Computed values

orthorhombic Ru$_{3}$Co$_{4}$Ni in Amm2 | SevenNet-l3i5 (machine-learned potential) (remark: without LO-TO splitting) | highest zone-center phonon frequency 304 cm⁻¹